SrNiAu2 (R3m, #160); DFT (PBEsol); elastic constant C13: 36.44 GPa; elastic constant C33: 78.88 GPa; elastic constant C44: 14.07 GPa; Poisson's ratio (Hill average): 0.334; longitudinal speed of sound in a polycrystal: 3.049 km/s; transverse speed of sound in a polycrystal: 1.521 km/s
CsKBrI (R3m, #160); PBEsol+D3; elastic constant C13: 13.44 GPa; elastic constant C33: 21.77 GPa; elastic constant C44: 12.79 GPa; Poisson's ratio (Hill average): 0.298; longitudinal speed of sound in a polycrystal: 2.647 km/s; transverse speed of sound in a polycrystal: 1.420 km/s
CsZn4P2As (P4/mmm, #123); hybrid DFT (HSE06); elastic constant C13: 16.66 GPa; elastic constant C33: 55.14 GPa; elastic constant C44: 16.98 GPa; Poisson's ratio (Hill average): 0.239; longitudinal speed of sound in a polycrystal: 3.793 km/s; transverse speed of sound in a polycrystal: 2.220 km/s
Cd2Zn3SSe4 (R3m, #160); DFT (PBEsol); elastic constant C13: 40.17 GPa; elastic constant C33: 108.8 GPa; elastic constant C44: 19.29 GPa; Poisson's ratio (Hill average): 0.335; longitudinal speed of sound in a polycrystal: 4.120 km/s; transverse speed of sound in a polycrystal: 2.052 km/s
BeGeN2 (I-42d); DFT (PBEsol); elastic constant C13: 140.1 GPa; elastic constant C33: 343.7 GPa; elastic constant C44: 196.6 GPa; Poisson's ratio (Hill average): 0.210; longitudinal speed of sound in a polycrystal: 8.951 km/s; transverse speed of sound in a polycrystal: 5.422 km/s
Ga2AlP2As (I-4m2); DFT (PBEsol); elastic constant C13: 58.72 GPa; elastic constant C33: 122.7 GPa; elastic constant C44: 60.02 GPa; Poisson's ratio (Hill average): 0.255; Vickers hardness (empirical estimate): 7.118 GPa; longitudinal speed of sound in a polycrystal: 5.995 km/s
MoRh2Zn (P4/mmm, #123); HISS; elastic constant C13: 188.9 GPa; elastic constant C33: 324.4 GPa; elastic constant C44: 154.0 GPa; Poisson's ratio (Hill average): 0.285; longitudinal speed of sound in a polycrystal: 6.098 km/s; transverse speed of sound in a polycrystal: 3.344 km/s
Rh2PdAl (P4/mmm); hybrid DFT (HSE06); elastic constant C13: 205.7 GPa; elastic constant C33: 258.7 GPa; elastic constant C44: 138.3 GPa; Poisson's ratio (Hill average): 0.337; longitudinal speed of sound in a polycrystal: 5.699 km/s; transverse speed of sound in a polycrystal: 2.829 km/s
SrMg2SbBi (P3m1, #156); DFT (r2SCAN); elastic constant C13: 20.32 GPa; elastic constant C33: 69.78 GPa; elastic constant C44: 28.81 GPa; Poisson's ratio (Hill average): 0.218; longitudinal speed of sound in a polycrystal: 3.906 km/s; transverse speed of sound in a polycrystal: 2.345 km/s
SrAg2O2 (I41/amd, #141); DFT (PBEsol); elastic constant C13: 73.92 GPa; elastic constant C33: 223.6 GPa; Poisson's ratio (Hill average): 0.416
CoPd5 (P-62m, #189); DFT (PBEsol); elastic constant C13: 146.8 GPa; elastic constant C33: 320.4 GPa; elastic constant C44: 41.21 GPa; largest spin moment on one atom: 2.214 μB; Poisson's ratio (Hill average): 0.367; longitudinal speed of sound in a polycrystal: 4.945 km/s
ZnSiN2 (R-3m, #166); DFT (PBEsol); elastic constant C13: 103.1 GPa; elastic constant C33: 502.2 GPa; elastic constant C44: 64.96 GPa; Poisson's ratio (Hill average): 0.285; longitudinal speed of sound in a polycrystal: 8.442 km/s; transverse speed of sound in a polycrystal: 4.629 km/s
KLiBeTe2 (P3m1, #156); hybrid DFT (HSE06); elastic constant C13: 13.04 GPa; elastic constant C33: 53.24 GPa; elastic constant C44: 15.69 GPa; Poisson's ratio (Hill average): 0.274; longitudinal speed of sound in a polycrystal: 3.537 km/s; transverse speed of sound in a polycrystal: 1.975 km/s
Ti2NiAu (P4mm, #99); DFT (PBEsol); elastic constant C13: 136.3 GPa; elastic constant C33: 220.8 GPa; elastic constant C44: 94.64 GPa; Poisson's ratio (Hill average): 0.321; longitudinal speed of sound in a polycrystal: 5.023 km/s; transverse speed of sound in a polycrystal: 2.580 km/s
HgZn7S8 (P3m1); DFT (PBEsol); elastic constant C13: 47.36 GPa; elastic constant C33: 141.6 GPa; elastic constant C44: 27.08 GPa; Poisson's ratio (Hill average): 0.318; longitudinal speed of sound in a polycrystal: 4.953 km/s; transverse speed of sound in a polycrystal: 2.557 km/s
Hf2ZrVN4 (P4mm, #99); DFT (PBEsol) (remark: not the ground state); elastic constant C13: 104.5 GPa; elastic constant C33: 561.3 GPa; elastic constant C44: 108.2 GPa; Poisson's ratio (Hill average): 0.258; longitudinal speed of sound in a polycrystal: 6.630 km/s; transverse speed of sound in a polycrystal: 3.787 km/s
BaPd2 (P6/mmm); DFT (r2SCAN); elastic constant C13: 33.28 GPa; elastic constant C33: 72.98 GPa; elastic constant C44: 17.52 GPa; Poisson's ratio (Hill average): 0.340; longitudinal speed of sound in a polycrystal: 3.459 km/s; transverse speed of sound in a polycrystal: 1.705 km/s
NbPt (P4/mmm); DFT (LDA); elastic constant C13: 200.4 GPa; elastic constant C33: 450.6 GPa; elastic constant C44: 172.5 GPa; Poisson's ratio (Hill average): 0.292; longitudinal speed of sound in a polycrystal: 5.418 km/s; transverse speed of sound in a polycrystal: 2.934 km/s
Ba2CrO4 (I4/mmm); DFT (PBEsol); elastic constant C13: 69.05 GPa; elastic constant C33: 172.8 GPa; elastic constant C44: 40.69 GPa; largest spin moment on one atom: 1.675 μB; Poisson's ratio (Hill average): 0.308; longitudinal speed of sound in a polycrystal: 5.303 km/s
FrScTe2 (P63/mmc, #194); DFT (PBEsol); elastic constant C13: 20.93 GPa; elastic constant C33: 66.77 GPa; elastic constant C44: 21.03 GPa; Poisson's ratio (Hill average): 0.260; longitudinal speed of sound in a polycrystal: 3.022 km/s; transverse speed of sound in a polycrystal: 1.720 km/s
HfPt2S5Se (P3m1, #156); rVV10; elastic constant C13: 21.83 GPa; elastic constant C33: 39.56 GPa; elastic constant C44: 18.49 GPa; Poisson's ratio (Hill average): 0.232
ScAs3Te6 (R3m); rVV10; elastic constant C13: 25.43 GPa; elastic constant C33: 48.85 GPa; elastic constant C44: 24.54 GPa; Poisson's ratio (Hill average): 0.257
WAlC2 (P3m1, #156); DFT (PBEsol); elastic constant C13: 147.0 GPa; elastic constant C33: 270.8 GPa; elastic constant C44: 53.67 GPa; Drude plasma energy (mean over directions): 3.478 eV; Drude plasma energy (in the basal plane): 3.353 eV; Drude plasma energy (along c): 3.715 eV
Zn3TeN4 (I-42m, #121); DFT (PBEsol); elastic constant C13: 122.9 GPa; elastic constant C33: 202.3 GPa; elastic constant C44: 99.06 GPa; Poisson's ratio (Hill average): 0.302; longitudinal speed of sound in a polycrystal: 6.146 km/s; transverse speed of sound in a polycrystal: 3.274 km/s